HSE predicts that boron substituting for silicon paired with carbon substituting for nitrogen in β-trisilicon tetranitride (charge -1, spin 1/2, on the N site with 3 Si at a mean 1.73 Å, about Cs symmetry, nucleus: N with 3 Si at 1.73 to 1.75 Å, 2.95 Å from the atom with the most spin, mean of 2 alike) has an isotropic ¹⁴N hyperfine coupling a of 3.05 MHz, an axial ¹⁴N hyperfine coupling b (A∥ = a + 2b) of 0.74 MHz, a quadrupole coupling eQVzz/h of ¹⁴N of -2.32 MHz, a field-gradient asymmetry η of 0.07, a net spin on the atom (in its Voronoi cell) of 0.011 electrons and a net s spin on the atom (in its PAW sphere) of 0.001 electrons.